First-principles data

HSE predicts that CeRuSi3(100) (I4mm) (6.2 Å film) (remark: doubtful: it includes the strain energy of another functional's geometry) has a surface energy per unit area of 1.61 J/m^2.